DFT results

MgBeZrSiN4 [Pc]
functional: r2SCAN meta-GGA
density: 3.97 g/cm³
energy above competing phases: 150 meV/atom
cohesive energy: 5.73 eV/atom

CoFe3V2O10 [No. 5]
functional: r2SCAN+U
net moment: 0.00 μB per atom

MgBe6C2N2 [No. 160]
functional: AFQMC on cohesion (with the RPA's size correction)
cohesive energy by AFQMC: 4.86 eV per atom
share of the cohesive energy that comes from correlation: 29 %

Zn2Nb2Se5 [No. 14]
functional: r2SCAN+rVV10
net moment: 0.00 μB per atom

Ni9Pt [P4/mmm]
functional: r2SCAN meta-GGA
bulk modulus: 221 GPa

TiGeMoO6 [P-421m]
functional: r2SCAN+U
remark: the magnetic order is undecided
largest atomic moment: 1.23 μB
magnetisation: 0.25 T
size of the spin polarisation at Fermi level: 100 %
lead of parallel spins over the best other order: 0.0 meV per magnetic atom

Y4B [Pmmn]
functional: r2SCAN meta-GGA
volume: 27.4 Å³ per atom

ZrWO5 [No. 57]
functional: r2SCAN+rVV10
net moment: 0.00 μB per atom

Mg3Hf2Ta2O2N6H2 [R-3m], plane: (0 0 1), along: 1 0 0
functional: DFT (PBEsol)
ideal shear strength: 1.1 GPa
shear strain at the peak stress: 2 %

V2SiSe5 [No. 166]
functional: r2SCAN+rVV10
volume: 20.8 Å³ per atom

MgNi5As4 [No. 164]
functional: r2SCAN+rVV10
net moment: 0.00 μB per atom

niningerite (MgS)
functional: the RPA on formation and cohesion (on r2SCAN's orbitals)
formation energy by the RPA: -1.76 eV per atom
cohesive energy by the RPA: 3.81 eV per atom
observed: formation enthalpy -347 kJ/mol (298 K), cohesive energy 185 kcal/mol (298 K)

In2MoO6 [No. 13]
functional: r2SCAN+rVV10
density: 6.40 g/cm³
energy above competing phases: -4 meV/atom
cohesive energy: 5.15 eV/atom

Ni2MoS5 [No. 156]
functional: r2SCAN+rVV10
remark: the magnetic order is undecided
largest atomic moment: 0.83 μB
magnetisation: 0.03 T
size of the spin polarisation at Fermi level: 24 %
lead of parallel spins over the best other order: 0.0 meV per magnetic atom

Ni2MoO5 [No. 2]
functional: r2SCAN+U
volume: 10.8 Å³ per atom

Sr2As [R-3m]
functional: r2SCAN+rVV10
energy of formation: -1.04 eV per atom